Simulation summary

[r2SCANh] gamma-germanium nitride: formation energy = -0.1 eV per atom [measured: Ge3N4 (phase not stated): formation enthalpy -65.3 kJ/mol (298 K)]
[DFT-r2SCAN] orthorhombic W₂Mo₂C₃(103) surface (Pmn2₁): surface energy = 3.4 J/m²
[r2SCAN+rVV10] Li3IrPd4Cd4In4 (Fm-3m), (210) surface: surface energy = 1.3 J/m²
[r2SCAN+rVV10] hexagonal actinium chloride(101̄0) surface (P6₃/m): surface energy = 0.3 J/m²
[DFT-r2SCAN] monoclinic Pd₄P₅S₃ (P2₁): formation energy = -0.4 eV per atom
[DFT-r2SCAN] hexagonal Ti₂Mo₂GeC₃(101̄0) surface (P6₃/mmc): surface energy = 1.9 J/m²
[DFT-r2SCAN] orthorhombic LiFe₂Ir₄Ga(010) surface (Pmm2): work function = 3.5 eV
[DFT-r2SCAN] trigonal NaTa₂N₃(011̄2) surface (P3̄m1): work function = 2.8 eV
[r2SCAN+rVV10] SnNb2SeS4 (P21/c): net magnetic moment = 0.0 μB per atom
[DFT-r2SCAN] triclinic Ca₁₇CuMo₅ReO₃₆ (P1), no spin: formation energy = -2.8 eV per atom
[DFT-r2SCAN] cubic Pb₄Rh₆O₁₉ (I23): bulk modulus = 60 GPa
[r2SCAN+rVV10] trigonal PbMgIn₄Te₄I₄ (P3m1): bulk modulus = 20 GPa
[DFT-r2SCAN] GdTiO3 (Pnma), (100) surface: adsorption energy of whole NH3 in r2SCAN = -0.93 eV
[r2SCAN+rVV10] tetragonal Cu₄Be₃Sn (P4/nmm): bulk modulus = 100 GPa
[HSE06+D3] orthorhombic InNHF (Pmn2₁): calculated band gap = 2.3 eV
[DFT-r2SCAN] CdIr2S4 (Fd-3m): shear modulus = 45 GPa, Young's modulus = 120 GPa
[optB86b-vdW] orthorhombic W₂MoTe₆ (Cmcm): density = 8.93 g/cm³, energy above competing phases = 16 meV/atom
[DFT-r2SCAN] orthorhombic AcNb₃O₉ (P2₁2₁2₁): shear modulus = 76 GPa, Young's modulus = 197 GPa
[DFT-r2SCAN] monoclinic TlV₈Se₁₄S₂ (P2/m) (remark: the magnetic order is undecided): net magnetic moment = 0.4 μB per atom
[DFT-r2SCAN] trigonal Co₂IrPd₆ (P3̄m1) (remark: the magnetic order is undecided): largest atomic moment = 2.14 μB, magnetisation = 0.00 T, size of the spin polarisation at Fermi level = 0.00 %, lead of parallel spins over the best other order = -0.8 meV per magnetic atom
[DFT-r2SCAN] ErScNi (Pnma), (101) surface, no spin: work function = 3.1 eV
[r2SCAN+rVV10] orthorhombic Ba₂Bi₂O₇ (Imma): bulk modulus = 116 GPa
[RPBE] Ta7Ni18Pd3 (C2/m), (22-3) surface: adsorption energy of O by RPBE = -1.14 eV, adsorption energy of C by RPBE = 2.04 eV, adsorption energy of C less that of O by RPBE = 3.17 eV
[DFT-r2SCAN] tetragonal Al₂CTe (I4̄2d): formation energy = -0.3 eV per atom